DFT results

Cu4Si (No. 121); SOGGA; density of states N(E) averaged over approximately E_F ± 0.2 eV: 0.165 states/eV per atom; Drude plasma energy ħω_p averaged over directions: 4.008 eV; ω_p (basal plane): 3.919 eV; c-axis Drude plasma frequency: 4.180 eV; direction-averaged ρλ: 22.61 10⁻¹⁶ Ω m²; basal-plane ρλ: 23.46 10⁻¹⁶ Ω m²
SrMn2H6 (P6/mmm); LDA+U; density of states N(E) averaged over approximately E_F ± 0.2 eV: 0.155 states/eV per atom; spin polarization around the Fermi energy: -65.34 %; maximum site-projected spin moment: 3.803 μB
Re3Sn (Pm-3n); LAK; density of states N(E) averaged over approximately E_F ± 0.2 eV: 1.006 states/eV per atom
Fe7Ni (No. 166); r2SCAN; density of states N(E) averaged over approximately E_F ± 0.2 eV: 0.459 states/eV per atom; spin polarization around the Fermi energy: -44.38 %; maximum site-projected spin moment: 2.956 μB
La2AgIn3 (No. 156); HSE06; density of states N(E) averaged over approximately E_F ± 0.2 eV: 0.136 states/eV per atom; polycrystalline shear modulus in the Voigt-Reuss-Hill approximation: 38.48 GPa; modulus of elasticity (Hill average): 94.38 GPa; c11: 114.9 GPa; c12: 44.81 GPa; c13: 32.54 GPa
LiMgLaPd2 (No. 119), [100] axis strained uniaxially by +0.8%; WC; density of states N(E) averaged over approximately E_F ± 0.2 eV: 0.483 states/eV per atom
Au5Sn (No. 5); r2SCAN+SOC; density of states N(E) averaged over approximately E_F ± 0.2 eV: 0.279 states/eV per atom
CrZnAl2 (No. 119), using the WZnAl2 cell parameters; optPBE-vdW; density of states N(E) averaged over approximately E_F ± 0.2 eV: 0.759 states/eV per atom; average Fermi velocity: 2.958 10⁵ m/s; spin polarization around the Fermi energy: 2.36 %; maximum site-projected spin moment: 1.863 μB